Computed values

BeZnSeTe [P3m1, trigonal], +3% biaxial strain in the (0001) plane, other dimensions held by RPBE -> electron effective mass m* 0.21 mₑ
CaZn2P2 [P-3m1], +1.5% biaxial strain in the (11-20) plane by PBE+D3 -> electron effective mass m* 0.33 mₑ
Ge8SSe3Te4 [Pm, monoclinic], +1.6% uniaxial strain along [010] by rev-vdW-DF2 -> electron effective mass m* 0.33 mₑ
yttrium orthoaluminate (YAlO3) [R32, rhombohedral], +2.4% uniaxial strain along [1-100] by r2SCAN -> electron effective mass m* 0.54 mₑ
TiGe3O8 [Immm, orthorhombic] by PBE (remark: doubtful) -> electron effective mass m* 1.15 mₑ
Cu2H2OS [Pm, monoclinic] by PBEsol+U -> electron effective mass m* 0.28 mₑ
hexagonal boron nitride, -2.4% uniaxial strain along [1-100] by LDA -> electron effective mass m* 0.51 mₑ
B3N2P [Cm, monoclinic], +2.4% uniaxial strain along [010] by PBEsol -> electron effective mass m* 0.47 mₑ